Simulation summary

## NiAs-type PtBi, (11-20) surface plane
DFT-r2SCAN results
surface energy: 0.68 J/m²

## LiZnCl<sub>3</sub> (space group R-3, no. 148), (01-12) surface plane
DFT-r2SCAN results
surface energy: 0.15 J/m²

## TlLaO(CO3) (space group P-6m2), (11-20) surface
DFT-PBEsol results
surface energy: 0.43 J/m²

## Li2CrO4 (space group R-3), (11-20) surface, no spin
DFT-r2SCAN results
surface energy: 0.44 J/m²

## half-Heusler TiCoSn, (111) surface plane
DFT-r2SCAN results
surface energy: 1.60 J/m²

## BaSnSeS (space group P2<sub>1</sub>/c, no. 14), (210) surface plane
r2SCAN+rVV10 results
remark: perhaps lowered by a distortion
surface energy: 0.42 J/m²

## Sn<sub>2</sub>(AsO<sub>4</sub>)(PO<sub>4</sub>)(OH)<sub>2</sub>·2H<sub>2</sub>O (space group P1, no. 1), (10-1) surface plane
DFT-r2SCAN results
remark: may be polar
surface energy: 0.57 J/m²

## Sm<sub>4</sub>RhSn<sub>4</sub> (space group C2/m, no. 12), (20-1) surface plane
DFT-r2SCAN results
surface energy: 0.77 J/m²